Calculated properties

Task: estimate the the Boltzmann equation for a metal (r2SCAN, scaled by Ziman's formula, with PBEsol's spin-orbit correction) result for PbTi3N [Cmcm].
Answer: phonon contribution to the resistivity at 77 K from Ziman's formula with the r2SCAN functional and any spin-orbit coupling (SOC) correction 7.52 μΩ-cm

Task: estimate the the Boltzmann equation for a metal (r2SCAN, scaled by Ziman's formula, with PBEsol's spin-orbit correction) result for Be2AuRu [Fm-3m].
Answer: phonon contribution to the resistivity at 77 K from Ziman's formula with the r2SCAN functional and any spin-orbit coupling (SOC) correction 0.44 μΩ-cm

Q: What does the Boltzmann equation for a metal (r2SCAN, scaled by Ziman's formula, with PBEsol's spin-orbit correction) give for BaPtGe [P213]?
A: The phonon contribution to the resistivity at 77 K from Ziman's formula with the r2SCAN functional and any spin-orbit coupling (SOC) correction is 7.73 μΩ-cm.

Q: What does the Boltzmann equation for a metal (r2SCAN, scaled by Ziman's formula, with PBEsol's spin-orbit correction) give for Hf4BN3 [Pm-3m]?
A: The phonon contribution to the resistivity at 77 K from Ziman's formula with the r2SCAN functional and any spin-orbit coupling (SOC) correction is 2.88 μΩ-cm.

Task: estimate the the Boltzmann equation for a metal (r2SCAN, scaled by Ziman's formula, with PBEsol's spin-orbit correction) result for Pt2NiSc4 [R-3m].
Answer: phonon contribution to the resistivity at 77 K from Ziman's formula with the r2SCAN functional and any spin-orbit coupling (SOC) correction 3.96 μΩ-cm

Q: What does the Boltzmann equation for a metal (r2SCAN, scaled by Ziman's formula, with PBEsol's spin-orbit correction) give for In3Te2Se2 [C2/m]?
A: The phonon contribution to the resistivity at 77 K from Ziman's formula with the r2SCAN functional and any spin-orbit coupling (SOC) correction is 17.29 μΩ-cm.

Task: estimate the the Boltzmann equation for a metal (r2SCAN, scaled by Ziman's formula, with PBEsol's spin-orbit correction) result for Ta6C3N [R3].
Answer: phonon contribution to the resistivity at 77 K from Ziman's formula with the r2SCAN functional and any spin-orbit coupling (SOC) correction 12.68 μΩ-cm

Q: What does the Boltzmann equation for a metal (r2SCAN, scaled by Ziman's formula, with PBEsol's spin-orbit correction) give for BaAg2Au4 [I4/mmm]?
A: The phonon contribution to the resistivity at 77 K from Ziman's formula with the r2SCAN functional and any spin-orbit coupling (SOC) correction is 6.26 μΩ-cm.

Task: estimate the the Boltzmann equation for a metal (r2SCAN, scaled by Ziman's formula, with PBEsol's spin-orbit correction) result for SnSc3N2 [P6_3/mmc].
Answer: phonon contribution to the resistivity at 77 K from Ziman's formula with the r2SCAN functional and any spin-orbit coupling (SOC) correction 1.60 μΩ-cm

Task: estimate the the Boltzmann equation for a metal (r2SCAN, scaled by Ziman's formula, with PBEsol's spin-orbit correction) result for Zr5ZnSb3 [P63/mcm].
Answer: phonon contribution to the resistivity at 77 K from Ziman's formula with the r2SCAN functional and any spin-orbit coupling (SOC) correction 8.14 μΩ-cm

Task: estimate the the Boltzmann equation for a metal (r2SCAN, scaled by Ziman's formula, with PBEsol's spin-orbit correction) result for In2Sc3Te6 [C2/m].
Answer: phonon contribution to the resistivity at 77 K from Ziman's formula with the r2SCAN functional and any spin-orbit coupling (SOC) correction 20.16 μΩ-cm

Q: What does the Boltzmann equation for a metal (r2SCAN, scaled by Ziman's formula, with PBEsol's spin-orbit correction) give for ZrReSi [P-62m]?
A: The phonon contribution to the resistivity at 77 K from Ziman's formula with the r2SCAN functional and any spin-orbit coupling (SOC) correction is 6.61 μΩ-cm.

Task: estimate the the Boltzmann equation for a metal (r2SCAN, scaled by Ziman's formula, with PBEsol's spin-orbit correction) result for ScPd5Sb [P4/mmm].
Answer: phonon contribution to the resistivity at 77 K from Ziman's formula with the r2SCAN functional and any spin-orbit coupling (SOC) correction 3.02 μΩ-cm

Task: estimate the the Boltzmann equation for a metal (r2SCAN, scaled by Ziman's formula, with PBEsol's spin-orbit correction) result for NiZr6Sb2 [P-62m].
Answer: phonon contribution to the resistivity at 77 K from Ziman's formula with the r2SCAN functional and any spin-orbit coupling (SOC) correction 9.20 μΩ-cm

Q: What does the Boltzmann equation for a metal (r2SCAN, scaled by Ziman's formula, with PBEsol's spin-orbit correction) give for Sc4TlS3 [P6_3/mmc]?
A: The phonon contribution to the resistivity at 77 K from Ziman's formula with the r2SCAN functional and any spin-orbit coupling (SOC) correction is 10.14 μΩ-cm.

Q: What does the Boltzmann equation for a metal (r2SCAN, scaled by Ziman's formula, with PBEsol's spin-orbit correction) give for Pd12HfLa3 [Im-3m] (spin-orbit: if heavy)?
A: The phonon contribution to the resistivity at 77 K from Ziman's formula with the r2SCAN functional and any spin-orbit coupling (SOC) correction is 2.14 μΩ-cm.